{"compound": "Ti8C4N3", "space_group": "C2/m", "method": "r2SCAN meta-GGA", "shear modulus μ [GPa]": 181, "elastic modulus [GPa]": 438}
{"compound": "molybdenum nickel boride Mo2NiB2", "space_group": "Immm", "method": "r2SCAN meta-GGA", "shear modulus μ [GPa]": 196, "elastic modulus [GPa]": 486}